First-principles data

Task: estimate the r2SCAN+rVV10 with HSE06 band edges result for Fm-3m KF(100) on Fd-3m Gd2Ti2O7(100) (remark: 4f levels left out).
Answer: valence-band edge of KF above that of Gd2Ti2O7 -2.69 eV and conduction-band edge of KF above that of Gd2Ti2O7 1.22 eV